Simulation summary

HISS+SOC predicts that Sc2PSb (P63/mmc) has a volume of 21.9 Å³ per atom.

r2SCAN meta-GGA predicts that CuGe₂Sb₃ (Cc, no. 9) (under an applied pressure of 1 GPa) has a volume of 27.3 Å³ per atom.

PET-OMat-S (machine-learned potential) gives PdAu₆In (I4/mmm, no. 139) a volume of 18.0 Å³ per atom.

r2SCAN meta-GGA gives RuCu₃Al₈ (C222, no. 21) a volume of 14.7 Å³ per atom.

r2SCAN meta-GGA predicts that copper aluminum telluride (P4₂/m, no. 84) has a volume of 32.4 Å³ per atom.

rVV10 predicts that CH4As2O (P-421m) (at 3 GPa) has a volume of 13.2 Å³ per atom.

SevenNet-l3i5 (machine-learned potential) predicts that RbMg₄Bi₃ (P4/mmm, no. 123) has a volume of 33.7 Å³ per atom.

optB86b-vdW gives PdAg4Zn4 (I4/mmm) a volume of 15.5 Å³ per atom.